formula & system & method & remark & result \\
\hline
GaN & $\mathrm{F_{i}}$ center, charge +1, atom: Ga with 4 N at 1.88 to 2.44 Å and 1 F at 1.92 Å, 1.9 Å from the defect & r2SCAN ΔSCF & such values missed their lab check, which had only other elements & ΔBE(Ga 2p) vs. defect-free bulk 0.92 eV; Ga 2p initial-state CLS vs. defect-free bulk 0.89 eV; screening contribution to the Ga 2p binding-energy shift with respect to the pristine crystal 0.03 eV \\
amorphous InGaZnO4 of low density (5.53 g/cm³) & Ga atom (neighbours O at 1.84, 1.87, 1.88 and 1.92 Å; nearest metal Ga at 2.82 Å; 2.29 Å from the defect) at an O vacancy (charge +2; the missing O was bonded to 1 Ga and 3 Zn; nearest metals Ga at 2.3 Å, Zn at 2.6 Å, Zn at 3.1 Å, Zn at 3.5 Å and Ga at 3.6 Å) & HSE06 ΔSCF on r2SCAN geometries & not checked against measurements; a learned potential made the glass; without the cell's charged background, about 0.2 eV higher per unit of positive charge & Ga 2p chemical shift in binding energy, referenced to the average of all Ga sites in the defect-free film 0.78 eV \\
non-crystalline Ga-Zn oxide of metal composition Ga:Zn = 1:1 & Ga atom (neighbours O at 1.84, 1.86 and 1.87 Å; H at 1.57 Å; nearest metal Ga at 2.97 Å; 1.57 Å from the defect) at an O vacancy holding one H (charge -1; as H on metal; the missing O was bonded to 3 Ga; nearest metals Ga at 1.8 Å, Ga at 1.9 Å, Ga at 2.3 Å, Zn at 3.1 Å and Zn at 3.2 Å) & LAK ΔSCF on r2SCAN geometries & not checked against measurements; a learned potential made the glass; metals trap two of the electrons, and in HSE06 such forms are almost never as stable as charge +1; without the cell's charged background, about 0.2 eV higher per unit of positive charge & Ga 2p chemical shift in binding energy, referenced to the average of all Ga sites in the defect-free film -0.10 eV \\
amorphous In-Ga-Zn oxide (In:Ga:Zn = 2:2:1) & Ga atom (neighbours O at 1.80, 1.83, 1.87 and 1.93 Å; nearest metal Ga at 3.05 Å; 2.4 Å from the defect) at interstitial H (charge +1; as a hydroxyl; nearest metals Ga at 2.4 Å, Zn at 2.6 Å, In at 2.7 Å, Ga at 2.8 Å and In at 2.9 Å) & r2SCAN ΔSCF & not checked against measurements; a learned potential made the glass; without the cell's charged background, about 0.2 eV higher per unit of positive charge & Ga 2p chemical shift in binding energy, referenced to the average of all Ga sites in the defect-free film 0.31 eV \\
Si & $\mathrm{Ga_{Si}}$-$\mathrm{Vac_{Si}}$ associate, charge +1, atom: Ga with 3 Si at 2.37 Å, part of the defect & HSE06 ΔSCF on r2SCAN geometries & such values missed their lab check, which had only other elements; one k-point can split like atoms by about 0.3 eV & ΔE$_B$(Ga 2p) relative to Ga_Si (q = -1) 1.46 eV \\
a-InGaZnO (In:Ga:Zn = 2:1:1) & Ga atom (neighbours O at 1.85, 1.92, 1.92 and 1.95 Å; H at 1.90 Å; nearest metal In at 2.99 Å; 1.9 Å from the defect) at interstitial H (charge -1; as H on metal; nearest metals Ga at 1.9 Å, In at 2.0 Å, Zn at 2.5 Å, In at 3.0 Å and In at 3.1 Å) & r2SCAN ΔSCF & not checked against measurements; a learned potential made the glass; usually not the lowest form at this charge; without the cell's charged background, about 0.2 eV higher per unit of positive charge & Ga 2p chemical shift in binding energy, referenced to the average of all Ga sites in the defect-free film 0.07 eV \\
beta-Ga$_2$O$_3$ & $\mathrm{O_{i}}$-$\mathrm{O_{i}}$ associate, charge -2, atom: Ga with 5 O at 1.86 to 1.97 Å, 1.9 Å from the defect & PBEsol ΔSCF on r2SCAN geometries & such values missed their lab check, which had only other elements & Ga 2p XPS chemical shift vs. the equivalent site in the defect-free crystal -0.97 eV; Ga 2p BE shift referenced to the mean over Ga sites in the pristine host -0.90 eV \\
a-InGaZnO (In:Ga:Zn = 2:1:2) & Ga atom (neighbours O at 1.85, 1.91, 1.94 and 1.96 Å; H at 1.69 Å; nearest metal Ga at 2.85 Å; 1.69 Å from the defect) at interstitial H (charge -1; as H on metal; nearest metals Ga at 1.7 Å, In at 1.9 Å, In at 3.0 Å, Ga at 3.0 Å and In at 3.2 Å) & r2SCAN ΔSCF & not checked against measurements; a learned potential made the glass; usually not the lowest form at this charge; without the cell's charged background, about 0.2 eV higher per unit of positive charge & Ga 2p chemical shift in binding energy, referenced to the average of all Ga sites in the defect-free film -0.36 eV \\
a-InGaZnO (In:Ga:Zn = 3:1:2) & Ga atom (with a share of the trapped electrons; neighbours O at 1.86, 1.88 and 1.97 Å; nearest metal In at 2.59 Å; 2.98 Å from the defect) at an O vacancy holding one H (charge -1; as H on metal; the missing O was bonded to 2 In and 1 Ga; nearest metals In at 2.0 Å, In at 2.3 Å, Ga at 2.4 Å, Ga at 3.0 Å and Zn at 3.5 Å) & LAK ΔSCF on r2SCAN geometries & not checked against measurements; a learned potential made the glass; metals trap two of the electrons, and in HSE06 such forms are almost never as stable as charge +1; without the cell's charged background, about 0.2 eV higher per unit of positive charge & Ga 2p chemical shift in binding energy, referenced to the average of all Ga sites in the defect-free film -0.40 eV \\
amorphous In-Ga-Zn oxide (In:Ga:Zn = 4:2:3) & Ga atom (neighbours O at 1.85, 1.85 and 1.89 Å; H at 1.60 Å; nearest metal Zn at 2.89 Å; 1.6 Å from the defect) at interstitial H (charge -1; as H on metal; nearest metals Ga at 1.6 Å, Zn at 2.0 Å, In at 2.7 Å, Zn at 3.0 Å and Zn at 3.3 Å) & LAK ΔSCF on r2SCAN geometries & not checked against measurements; a learned potential made the glass; usually not the lowest form at this charge; without the cell's charged background, about 0.2 eV higher per unit of positive charge & Ga 2p chemical shift in binding energy, referenced to the average of all Ga sites in the defect-free film -0.26 eV \\
Al2O3 on GaN(0001) & Ga atom (bonded to 1 H at 1.54 Å and 3 N at 1.96 to 1.97 Å; 0.9 Å into the GaN from the interface at the Ga face (0001) of GaN) in a stack & r2SCAN ΔSCF on HSE06 geometries & atoms' shifts narrowly missed their lab check; one small model of the interface; the glass has partly ordered & Ga 2p core-level shift with respect to the mean binding energy in the GaN interior -0.27 eV \\
amorphous In-Ga oxide (In:Ga = 1:1) & Ga atom (with a share of the trapped electrons; neighbours O at 1.88, 1.88 and 1.88 Å; nearest metal In at 2.97 Å; 1.67 Å from the defect) at an O vacancy (charge 0; the missing O was bonded to 2 In and 1 Ga; nearest metals Ga at 1.7 Å, In at 1.9 Å, In at 2.0 Å, Ga at 3.7 Å and In at 3.7 Å) & HSE06 ΔSCF on r2SCAN geometries & not checked against measurements; a learned potential made the glass; the structure isn't a minimum in HSE06 & Ga 2p chemical shift in binding energy, referenced to the average of all Ga sites in the defect-free film -0.38 eV \\